First-principles data

With LAK, we obtain for LaYRu4Si4 (space group Cmmm) a calculated band gap of 0.00 eV. Calculations on AlB2-type TaB2 (space group P6/mmm) with r2SCAN yield a formation energy of -0.67 eV per atom. Experiment gives TaB2 (P6/mmm) a formation enthalpy of -209.3 kJ/mol, or -0.7231 eV/atom (hexagonal). Calculations on Ti2Ga (space group P63/mmc) with PBE yield a density of states within about 0.2 eV of the Fermi level of 1.167 states/eV per atom. With EAM (force field), we obtain for Au (space group Fm-3m) (+2% biaxial strain in the (001) plane, other dimensions held) an energy relative to the unstrained cell of 13.60 meV/atom and a mean in-plane stress, positive in tension of 6.089 GPa.